DFT results

At the DFT (r2SCAN) level, Ti3Zn5 [Pmmm] shows a calculated band gap of 0.0 eV.